{"compound": "In3AsP2", "space_group": "#9", "method": "HSE", "assured hole DOS mass mdh calculated with the HSE06 hybrid functional [m_e]": 0.66}
{"compound": "Ca3Ga2N4", "space_group": "#15", "method": "HSE", "assured hole DOS mass mdh calculated with the HSE06 hybrid functional [m_e]": 0.89}